Computed values

optB88-vdW//rev-vdW-DF2 gives the CH3 overlayer on ZrSi2(021) (Si termination, c < a < b) (0.92 nm² cell) (remark: not checked against measurements; the surface itself rearranges; may be far too high, as forms that rebuild the surface were set aside) an adsorption energy per adsorbate averaged over the adlayer, 9.8 per square nanometre, negative if bound of -2.07 eV and an adsorption energy per adsorbate averaged over the adlayer, 10.9 per square nanometre, negative if bound of -1.94 eV.

optB88-vdW//rev-vdW-DF2 predicts that an adlayer of iPr-dad on Al/Ni-terminated NiAl(110) (1.64 nm² cell, iPr-dad: 1,4-diisopropyl-1,4-diazabutadiene) (remark: not checked against measurements; at best metastable in rev-vdW-DF2; a forced packing, past saturation) has an adsorption energy per adsorbate averaged over the adlayer, 3.0 per square nanometre, negative if bound of -0.43 eV.

rev-vdW-DF2 gives CO-covered Ru(0001) (1.02 nm² cell) an adsorption energy per adsorbate averaged over the adlayer, 12.8 per square nanometre, negative if bound of -1.77 eV and an adsorption energy per adsorbate averaged over the adlayer, 15.7 per square nanometre, negative if bound of -1.49 eV.

optB88-vdW//rev-vdW-DF2 gives an adlayer of CO on Rh(211) (1.07 nm² cell) (remark: a forced packing, past saturation) an adsorption energy per adsorbate averaged over the adlayer, 16.9 per square nanometre, negative if bound of -1.21 eV.